Computed values

harmonic transition-state theory on optB88-vdW//rev-vdW-DF2 run on reaction Ir(MeCp)(chd)* + O* → Ir(cyclo[CH2CHCHCHCHCH])(MeCp)* + OH* on Ir(111) precovered with 7.4 O per nm², 1.61 nm² cell, chd: 1,3-cyclohexadiene (remark: the same calculation in rev-vdW-DF2 missed its lab check on clean surfaces' barriers; an adsorbed state may be short-lived; the barrier may be too high, as the path starts above the reactants' lowest state; may be too fast, as any rise to the separated fragments isn't counted) finished: base-10 logarithm of the per-site forward rate constant in s⁻¹ at 200 °C and unit coverages = 6.2, base-10 logarithm of the per-site forward rate constant in s⁻¹ at 300 °C and unit coverages = 7.6, base-10 logarithm of the per-site forward rate constant in s⁻¹ at 400 °C and unit coverages = 8.5
HSE06 run on orthorhombic LaPd₂Ga [#62], r2SCAN structure, axes c < b < a finished: ballistic-limit conductance per cross-sectional area, current crossing the (111) plane = 0.311 ×10¹⁵ S/m²
PBEsol on rescaled r2SCAN geometries run on Nb [Im-3m], free-standing 1.09 nm diameter [110] nanowire, 24 atoms per repeat, 300 K, current along the wire (remark: not checked against measurements; functionals differ widely on its moments; the k-mesh may miscount a channel) finished: conductance in the ballistic limit (Fermi energy shifted by -0.2 eV) = 10.3 G₀, conductance in the ballistic limit (Fermi energy shifted by -0.1 eV) = 11.6 G₀, conductance in the ballistic limit (Fermi energy shifted by +0.1 eV) = 11.1 G₀, conductance in the ballistic limit (Fermi energy shifted by +0.2 eV) = 10.2 G₀
r2SCAN ΔSCF on r2SCAN+rVV10 geometries run on adsorbate-free (111) surface of CoSi₂ with Si/Co/Si as its top three atomic layers, Co atom (in C2CoNO3; bonded to N and 2 C, and to Si and Co of the surface) of reacted Co(CO)3(NO) (split into C2CoNO3 (on Co and Si) and CO (on Co)), coverage 0.91 per nm² (remark: its lab check passed, but had no case like this; other products may be lower; less sure for a transition metal in a compound) finished: ΔEB(Co 2p3/2) relative to the substrate line = 1.41 eV, initial-state part of BE(Co 2p3/2) − BE(substrate Co 2p3/2) = 1.46 eV, core-hole screening contribution to the Co 2p3/2 BE shift relative to the substrate signal = -0.05 eV
r2SCAN+rVV10 run on polar orthorhombic (Pca21) HfO2 with Mg on 3.12% of the cation sites and compensating vacancies on 1.56% of the O sites, (001) film at -2% biaxial strain, one quasi-random Hf31MgO63 cell (remark: not checked against measurements) finished: mean strain-clamped static permittivity, electronic plus ionic = 19.5, static relative permittivity εr along the film normal at constant strain = 21.0, orientationally averaged ε∞ = 4.68, clamped static relative permittivity along a (long axis) = 17.2, κ along b (static, fixed strain) = 20.1, low-frequency dielectric constant along [001], the polar axis, at constant strain = 21.0
HSE06 run on anatase TiO2 [I41/amd], Ru on Ti's site, with the pure elements as reservoirs (remark: a hybrid suits this metal reservoir poorly; not checked against measurements) finished: formation energy (EF = Eg/2) = 6.83 eV, thermodynamically stable charge state at EF = E_VBM + Eg/2 = 1 e, formation energy in the +4 charge state with the Fermi level at the valence band maximum = 2.78 eV, formation energy in the +3 charge state with the Fermi level at the valence band maximum = 3.20 eV, formation energy in the +2 charge state with the Fermi level at the valence band maximum = 4.08 eV, formation energy in the +1 charge state with the Fermi level at the valence band maximum = 4.99 eV
PBE0-D3(BJ)//ωB97X-D3(BJ) run on gas-phase dissociative electron attachment e⁻ + C6F14 → n-C4F9 + C2F5⁻, parent molecule: perfluorohexane (remark: not checked against measurements) finished: thermochemical onset at 0 K = 1.73 eV
transition-state theory on optB88-vdW//r2SCAN+rVV10 run on bare tungsten(110), reaction [C2H5O]* + Mo(CO)6 → [C2H5O]Mo(CO)5* + CO at a full inhibitor layer of ethanol (bound by EtOH → C2H5O* + ½ H2; 6.7 per nm²), less one molecule per cell,, 1.48 nm² cell, gas at 10 Pa (remark: not checked against measurements; from a constrained structure, not a true saddle; the reference layer relaxed to a lower form; with estimated vibrations) finished: log10 of the rate constant from the adsorbed state in s⁻¹ at 250 °C = -29.0
PBEsol run on Sn-doped antipolar o-ZrO₂ (Pbca) with Sn on 6.25% of cation sites and 3.12% of O sites vacant without charge compensation, stress-free, one quasi-random Zr30Sn2O62 cell (remark: not checked against measurements) finished: shortest axis of the pseudocubic unit cell = 5.003 Å, intermediate edge length of the pseudocubic cell = 5.098 Å, length of the longest pseudocubic cell edge = 5.257 Å
LAK on r2SCAN geometries run on amorphous In-Ga-Zn oxide (In:Ga:Zn = 3:1:2), In atom (bonded to 5 O at 2.07 to 2.18 Å) (the lower in coupling of 2 such), defect-free, quenched sample 5 (remark: such values missed their lab check, which had only other elements; a learned potential made the glass) finished: ¹¹⁵In nuclear quadrupole coupling constant (C_Q) = 152 MHz
optB88-vdW//rev-vdW-DF2 run on reaction Co(Cp)* → Co(cyclo[CCHCHCHCH])* + H* on Co(0001) (remark: the same calculation in rev-vdW-DF2 missed its lab check) finished: transition-state energy relative to the adsorbed reactant = 1.20 eV
BEEF-vdW on rev-vdW-DF2 geometries run on alpha-phase Al₂O₃ with a clean exposed (0001) plane, ordered monolayer of the phosphonic acid C11H23O3P (R-PO(OH)2 → RPO3H* + H*, R = undec-10-enyl, H* on a surface anion), 3.41 molecules per nm², 2 per cell (remark: this kind of calculation missed its lab check; such changes were mostly too negative; protons moved, so the layer isn't quite the equation's product; includes a rearrangement of the surface) finished: coating-induced vacuum level shift without band bending = 0.76 eV
PBE0-D3(BJ)/SMD//B3LYP-D4 with no outer waters run on aqueous conversion of [In(C7H5O3)(OH)(H2O)4]⁺ (octahedral, singlet, ligand bound by 1 carboxyl O, protonated at phenolic O) to [In(C7H4O3)(H2O)4]⁺ (octahedral, singlet, ligand bound by 1 carboxyl O and 1 phenolic O), balanced by liquid water; ligand, in any protonation state: salicylate (remark: not checked against measurements) finished: standard free energy change ΔG° at 25 °C = 6.5 kJ/mol
rev-vdW-DF2 on r2SCAN+rVV10 geometries run on one K atom on free-standing graphene with a divacancy whose 4 rim atoms each carry one H (remark: not checked against measurements) finished: penetration barrier through the sheet from the landing site = 4.33 eV
HSE06 on r2SCAN geometries run on amorphous phase of In-Ga-Zn-O with 3:1:1 cation stoichiometry, Ga atom (bonded to 4 O; 3.16 Å from the defect) at interstitial H (charge +1; as a hydroxyl; nearest metals In at 2.6 Å, Zn at 2.7 Å, In at 2.7 Å, Ga at 2.7 Å and In at 2.8 Å) (remark: such values missed their lab check; a learned potential made the glass) finished: ⁷¹Ga NMR quadrupolar coupling parameter C_Q = 18.5 MHz
HSE06 run on carbon dangling bond (three silicon neighbors) with added chlorine near the interface between SiO₂ and the polar faces of 4H-SiC, 1.0 Å into the 4H-SiC from interface 2, the C face, (000-1), of 4H-SiC against SiO2 (remark: one site in one model) finished: total spin magnetic moment (q = 0) = 0.00 Bohr magnetons, distance from the Cl atom to its nearest bonded neighbor, C, in the 0 charge state = 1.773 Å, IAO partial charge on Cl (charge state 0) = 0.03 e
ωB97M-V//ωB97X-D3(BJ) run on the gas-phase dissociation CoOBr → CoO + Br (remark: not checked against measurements) finished: bond dissociation energy D_0 = 3.30 eV
DD-r2SCAN run on bixbyite In₂O₃, interstitial O (Oᵢ), net spin 0 μB at charge +2 and 1 μB at charge +1, in a metastable form at charge +2 finished: transition level ε(2+/+) measured from the VBM = 0.89 eV, transition level ε(2+/+) measured down from the CBM = 2.63 eV
transition-state theory on rev-vdW-DF2//r2SCAN+rVV10 run on amorphous Ta2O5 with 4.7 OH per nm², carrying the product of O-H* + Ru(dmbd)(CO)3 → O-Ru(CO)3(dmbd·H)*, reaction Ru(CO)3(dmbd·H)* + H2 → RuH(CO)3(dmbd·H)* + H* (with that H on an atom that held the fragment), 1.27 nm² cell, gas at 10 Pa (remark: not checked against measurements; a by-product's leaving isn't counted; a product has no bond to the surface, and might desorb; one patch of a glass that a learned potential made; other bonds change too; the precursor's own reaction is doubtful; the product can fall back, so it assumes a further step that takes 1 s; the saddle may be that of another motion; the slab has a lower form; with estimated vibrations) finished: log10 of net reaction events per site per second at 150 °C, disregarding competing reactions = -11.7, log10 of net reaction events per site per second at 250 °C, disregarding competing reactions = -11.6, log10 of net reaction events per site per second at 350 °C, disregarding competing reactions = -11.5, log10 of net reaction events per site per second at 450 °C, disregarding competing reactions = -11.5
PBEsol run on W substitution for Si at the (112)[11̄0] symmetric tilt GB in C11b-type WSi₂, one antisite atom per 0.82 nm² (remark: not checked against measurements) finished: Rice-Wang strengthening energy per antisite atom (positive = strengthening, negative = embrittling), antisite atom at its most stable site on either fracture surface = 0.25 eV
PBEsol on r2SCAN geometries run on rearranged form of bare β-Ga2O3(010), recoil ejection of O from the surface, kick along the outward normal to the O atom, which has 2 O-Ga bonds to the surface and is outermost, 1.37 nm² cell at 0 K (remark: not checked against measurements) finished: E_removal (neutral O to infinite separation, unrelaxed) = 6.65 eV
ωB97X-D3(BJ) run on an intermediate of the gas-phase ligand exchange Ti(CH3)Cl3 + BH3 → TiH(CH3)Cl2 + BH2Cl, singlet, with both the old and the new bonds finished: r(Ti–Cl) of the scissile bond = 2.46 Å, Mayer bond order for the titanium–chlorine bond that undergoes cleavage in the reaction = 0.49, r(B–H) of the scissile bond = 1.24 Å, Mayer bond order for the boron–hydrogen bond that undergoes cleavage in the reaction = 0.72, Ti–H separation for the bond created by the reaction = 2.01 Å, Ti–H Mayer BO (bond made in the reaction) = 0.24
ωB97M-V without VV10//ωB97X-D3(BJ) run on gaseous BiS, name: bismuth monosulfide finished: μ_tot = 3.22 D
r2SCAN+rVV10 run on SiH₂ on H-terminated Si(111), all top-layer Si dangling bonds capped by H, coverage 0.87 per nm², reacted: SiH3 (with H from the surface, on Si) finished: Σq_Bader over the original adsorbate atoms = 0.72 e, adsorption-induced vacuum level shift = 0.00 eV
transition-state theory on RPBE//r2SCAN+rVV10 run on HfF₄(100) facet, ligand transfer F* + SOCl2 → Cl* + SOFCl, which hands Cl to a top Hf atom (originally bonded to 6 F), 1.52 nm² cell (remark: r2SCAN+rVV10 missed its lab check on barriers; a higher saddle may lie on the way; a lower path may exist; the products lie above the transition state) finished: log10 of the pseudo-first-order rate constant in s⁻¹ per free site, from the gas at 1 Torr and 150 °C = -13.9, log10 of the pseudo-first-order rate constant in s⁻¹ per free site, from the gas at 1 Torr and 250 °C = -11.2, log10 of the pseudo-first-order rate constant in s⁻¹ per free site, from the gas at 1 Torr and 350 °C = -9.3
optB88-vdW//PBE0-D3(BJ) run on gas-phase reaction Al(dmap)(CH3)2 → Al(CH3NCH2CH(CH3)O)(CH3)2 + CH3, dmap: 1-dimethylamino-2-propoxide (remark: not checked against measurements) finished: heat of reaction, ΔH, at 298 K = 296.1 kJ/mol
r2SCAN+rVV10 on rescaled r2SCAN geometries run on tetragonal CuAl₂ [#140], P in an interstitial position (Pᵢ), under 1 bar each of PH3 and H2, if no compound forms (remark: not checked against measurements) finished: log10 of the phosphorus solubility (atoms per host atom) at 100 °C = -11.5, log10 of the phosphorus solubility (atoms per host atom) at 400 °C = -5.9, log10 of the phosphorus solubility (atoms per host atom) at 800 °C = -3.1
ωB97M-V without VV10//ωB97X-D3(BJ) run on gaseous CrO2(OH), name: hydroxodioxochromium (remark: not checked against measurements) finished: rotationally averaged electronic polarisability in the static limit = 6.22 Å³
PBE0-D3(BJ)/SMD//B3LYP-D4 with no outer waters and a literature proton hydration energy run on [Ti(C₆H₅O₇)(OH)(H₂O)₂] = [Ti(C₆H₅O₇)(OH)₂(H₂O)]⁻ + H⁺ in aqueous solution, ligand, in any protonation state: citrate (remark: the same calculation in ωB97M-V/SMD missed its lab check; the method's mean absolute error on like measurements is 4.1 log units) finished: −log Ka at 25 °C = 1.3
r2SCAN run on amorphous In-Ga-Zn oxide (In:Ga:Zn = 1:1:2), Ga atom (bonded to 4 O; 3.37 Å from the defect) at interstitial H (charge +1; as a hydroxyl; nearest metals Ga at 2.5 Å, Zn at 2.6 Å, Zn at 2.6 Å, Ga at 2.7 Å and In at 2.7 Å) (remark: not checked against measurements; a learned potential made the glass; without the cell's charged background, about 0.2 eV higher per unit of positive charge; with the core hole its sign may differ) finished: Ga 1s XPS binding energy shift (initial-state approximation) referenced to the mean of all Ga sites in the defect-free film = -0.09 eV, initial-state gallium 1s core-electron binding energy minus that of the same atom without the defect = -0.01 eV
TASK on r2SCAN+rVV10 geometries run on shorted SrRuO₃(001)/BaTiO₃(001)/SrRuO₃(001) MFM stack (tetragonal P4mm ferroelectric, RuO₂ electrode termination), 17 cation planes thick, ending in BaO, at -2% biaxial strain, cubic perovskite SrRuO3 strained to fit the film, abrupt single-domain model (remark: the same calculation in r2SCAN+rVV10 missed its lab check; sensitive to spin; carriers spilled into the film in r2SCAN+rVV10, so barriers and fields reflect a pinned band edge, not the interface; includes any change in the interface's bonding) finished: change in electron Schottky barrier height on polarization reversal (P away from minus toward the electrode) = 1.45 eV
PBEsol run on cubic LuNi₄Sn [#216], r2SCAN structure finished: ρλ at constant λ = 15.8 ×10⁻¹⁶ Ω m²